compound, system, functional, minimum Si-Mo distance [Å], Bader charge of the Si solute [e], dilation normal to the GB plane relative to the clean GB [Å]
bcc Mo Σ3(110) twist GB with Si solute, "substitutional at Mo site, 2.37 solute atoms/nm²", r²SCAN, 2.67, -0.58, -0.05